We ran r2SCAN with a full core hole on an O atom (neighbours Zn at 1.83 Å (which has 3 O), Ga at 1.84 Å (4 O), In at 2.15 Å (6 O); 3.07 Å from the defect) at an O vacancy (charge +2; the missing O was bonded to 1 Ga and 3 Zn; nearest metals Ga at 2.3 Å, Zn at 2.6 Å, Zn at 3.1 Å, Zn at 3.5 Å and Ga at 3.6 Å) in a-InGaZnO4 at a low density of 5.53 g/cm³ (remark: such values missed their lab check; a learned potential made the glass) and found that its O K-edge XANES onset shift (same atom, with defect minus without) is -0.98 eV and its O K-edge absorption centroid shift relative to the same atom without the defect is -0.24 eV. When an O atom (of a hydroxyl; neighbours Ga at 1.92 Å (which has 5 O), In at 2.18 Å (5 O); H at 0.980 Å; 0.98 Å from the defect) at interstitial H (charge +1; as a hydroxyl; nearest metals Ga at 2.5 Å, In at 2.6 Å, Zn at 2.7 Å, Ga at 2.9 Å and Ga at 3.3 Å) in a-InGaZnO (In:Ga:Zn = 1:3:2) is calculated with r2SCAN with a full core hole (remark: such values missed their lab check; a learned potential made the glass), the O K-edge XANES onset shift (same atom, with defect minus without) is 2.01 eV and the O K-edge absorption centroid shift relative to the same atom without the defect is 0.57 eV. We ran r2SCAN with a full core hole on an O atom (neighbours Zn at 2.02 Å (which has 4 O), In at 2.12 Å (5 O), In at 2.16 Å (5 O), Zn at 2.26 Å (4 O); 1.61 Å from the defect) at an O vacancy (charge +2; the missing O was bonded to 2 In and 2 Zn; nearest metals Zn at 2.1 Å, Zn at 2.2 Å, In at 2.3 Å, In at 2.8 Å and In at 3.3 Å) in amorphous ternary oxide containing indium and zinc in a mole ratio of 1 to 1 (remark: such values missed their lab check; a learned potential made the glass) and found that its O K-edge XANES onset shift (same atom, with defect minus without) is 0.12 eV and its O K-edge absorption centroid shift relative to the same atom without the defect is -0.30 eV. We ran r2SCAN with a full core hole on an O atom (neighbours In at 2.01 Å (which has 5 O), In at 2.11 Å (5 O), In at 2.19 Å (5 O); 2.63 Å from the defect) at an O vacancy (charge +2; the missing O was bonded to 3 In and 1 Ga; nearest metals In at 2.3 Å, In at 2.4 Å, Ga at 2.4 Å, In at 2.5 Å and Ga at 3.7 Å) in a-InGaZnO (In:Ga:Zn = 3:2:1) (remark: such values missed their lab check; a learned potential made the glass) and found that its O K-edge XANES onset shift (same atom, with defect minus without) is -1.42 eV and its O K-edge absorption centroid shift relative to the same atom without the defect is -0.15 eV. We ran r2SCAN with half a core hole on an O atom (neighbours Ga at 1.85 Å (which has 4 O), Ga at 1.92 Å (4 O), Ga at 1.96 Å (5 O); 2.21 Å from the defect) at an O vacancy (charge +2; the missing O was bonded to 3 Ga; nearest metals Ga at 2.0 Å, Ga at 2.2 Å, Ga at 2.4 Å, Zn at 3.1 Å and Ga at 3.1 Å) in amorphous ternary oxide containing gallium and zinc in a mole ratio of 2 to 1 (remark: such values missed their lab check; a learned potential made the glass) and found that its O K-edge XANES onset shift (same atom, with defect minus without) is 0.41 eV and its O K-edge absorption centroid shift relative to the same atom without the defect is -0.17 eV. When an O atom (neighbours Zn at 1.97 Å (which has 4 O), In at 2.11 Å (4 O), In at 2.17 Å (6 O); 2.33 Å from the defect) at an O vacancy (charge +2; the missing O was bonded to 3 In and 1 Zn; nearest metals In at 2.1 Å, In at 2.2 Å, Zn at 2.3 Å, In at 2.7 Å and Zn at 3.2 Å) in amorphous ternary oxide containing indium and zinc in a mole ratio of 2 to 1 is calculated with r2SCAN with half a core hole (remark: such values missed their lab check; a learned potential made the glass; includes a lasting rearrangement of the glass), the O K-edge XANES onset shift (same atom, with defect minus without) is -0.33 eV and the O K-edge absorption centroid shift relative to the same atom without the defect is -0.88 eV. When an O atom (of a hydroxyl; neighbours Zn at 2.00 Å (which has 4 O), In at 2.17 Å (6 O), In at 2.24 Å (6 O); H at 1.020 Å; 1.02 Å from the defect) at interstitial H (charge +1; as a hydroxyl; nearest metals Zn at 2.3 Å, Zn at 2.4 Å, In at 2.4 Å, Zn at 2.4 Å and In at 2.8 Å) in amorphous ternary oxide containing indium and zinc in a mole ratio of 1 to 2 is calculated with r2SCAN with a full core hole (remark: such values missed their lab check; a learned potential made the glass), the O K-edge XANES onset shift (same atom, with defect minus without) is 1.77 eV and the O K-edge absorption centroid shift relative to the same atom without the defect is 1.31 eV. When the O atom (of those within 4 Å) whose 1s level changes most at an O vacancy (charge +2) in a-InGaZnO (In:Ga:Zn = 2:1:2) is calculated with r2SCAN with a full core hole (remark: such values missed their lab check; a learned potential made the glass; some sites include a lasting rearrangement of the glass), the site-averaged O K-edge onset shift ΔE_onset (31 sites, relative to the same atom in the defect-free cell) is -0.14 eV, the edge-onset shift ΔE in the O K-edge absorption spectrum versus the same atom in the defect-free host, lowest of 31 sites is -1.22 eV, the chemical shift of the O K absorption edge onset relative to the same atom with no defect (top of the range over 31 sites) is 1.02 eV, the 1σ scatter of the energy shift of the O K-edge XAS onset over 31 sites is 0.46 eV, the ΔE_onset at the O K absorption edge (same atom, with defect minus without), mean over the 3 sites with 2 In + 1 Ga coordination is -0.11 eV and the mean change in the O K-edge absorption threshold of each atom on introducing the defect, over the 5 O atoms bonded to 2 In, 1 Ga and 1 Zn is -0.27 eV.